compound & symmetry & case & functional & distance from the V atom to its nearest neighbour, Te (charge 0) [Å] & displacement of the V atom from the lattice site (charge 0) [Å] & distance from the V atom to its nearest neighbour, Te (charge -1) [Å] & displacement of the V atom from the lattice site (charge -1) [Å] \\
\hline
2H-molybdenum(IV) telluride & P63/mmc & Mo-site vanadium & DD-RSH-CAM & 2.71 & 0.04 & 2.70 & 0.01 \\